Si–N bond cleavage by F⁻ in the silicon nitride cluster model Si(NH₂)₂F-NHSiH₃ in aqueous solution, microsolvated by 3 extra waters, 1 mol/L etchant, associative route
functional: ωB97M-V/SMD//B3LYP-D4
remark: this method missed its lab check
Gibbs energy of the third intermediate relative to the separated reactants (adduct, 25 °C): 30.5 kJ/mol
Gibbs energy of the fourth transition state relative to the separated reactants (H transfer, 25 °C): 50.5 kJ/mol
Gibbs energy of the fourth intermediate relative to the separated reactants (adduct, 25 °C): 49.6 kJ/mol
Gibbs energy of the fifth transition state relative to the separated reactants (Si-N breaks, 25 °C): 60.4 kJ/mol
Gibbs energy of the product complex relative to the separated reactants (25 °C): -11.6 kJ/mol

gaseous ZrH, name: zirconium monohydride
functional: ωB97M-V without VV10//ωB97X-D3(BJ)
remark: not checked against measurements; a ground state's spin is unsure
mean static electronic polarizability: 17.3 Å³

θ-TaN, Ge(Ta)
functional: PBEsol
remark: a doubtful electronic state; not checked against measurements
change in formation energy at a hydrostatic volume change of -1.5%: 27 meV
change in formation energy at a hydrostatic volume change of +1.5%: -37 meV
change in formation energy at -2% biaxial strain in the (001) plane: -138 meV
change in formation energy at +2% biaxial strain in the (001) plane: 21 meV
change in formation energy at -1% strain under uniaxial stress along [100]: -9 meV
change in formation energy at +1% strain under uniaxial stress along [100]: 20 meV

Ni(CH₃NC(CH₃)NCH₂) adsorbed on Ni/Si-terminated NiSi(111)
functional: optB88-vdW//rev-vdW-DF2
remark: the same calculation in rev-vdW-DF2 missed its lab check
formation energy (against Ni(s), CH4(g), NH3(g) and H2(g)): 2.03 eV